First-principles data

GGA-PBEsol predicts that 2H-silver (11-20) (thickness t = 5.7 Å) has a specific surface energy of 1.18 J m⁻². Experiment gives Ag (Fm-3m) a mean surface energy of 1.14 J/m² (crystal-vapor).
SevenNet-0+D3(BJ) (machine-learned potential) gives Na2H8AsPO10 in Pm a speed of sound (shear waves, polycrystal) of 2.560 km/s and an elastic Debye temperature θ<sub>D</sub> of 396.2 K.
PBEsol+D3 predicts that Cu replacing Cd in CdZn<sub>2</sub>S<sub>3</sub> in P3m1 (1/4 substitution) (remark: doubtful: it includes the strain energy of another functional's geometry) has a substitution energy E<sub>sub</sub> of 1.05 eV.
GGA-PBE gives In<sub>2</sub>ScGaO<sub>6</sub> in R3 a volume per atom of 12.1 Å^3/atom.
rVV10 predicts that a neutral vacancy on the Sn sublattice (9-fold site) in SnPS<sub>3</sub> in Pc (40-site supercell) has a mean outward NN displacement Δr around the defect of -0.022 Å and a largest atomic shift in the host crystal of 0.585 Å.
DFT-LDA gives C substituting for N in a sheet of BN (25% C) (remark: doubtful: the moment doesn't fit the electron count, so bands are partly filled on this k-mesh) a total spin magnetic moment of the cell of 0.851 μ_B and a largest local spin magnetic moment μ<sub>spin</sub> of 0.147 μ_B.
DFT-LDA gives an isolated sheet of α-tin monoxide in P4/nmm (number of layers: 3) an electron affinity (EA) of 4.26 eV. When SnO (P4/nmm) is measured, the electron affinity is 3.8 eV (printed film about 4 nm thick, UPS).
r2SCAN meta-GGA gives the neutral N self-interstitial in Zr<sub>3</sub>CN in R3c (30-site supercell) a largest atomic shift in the host crystal of 0.138 Å.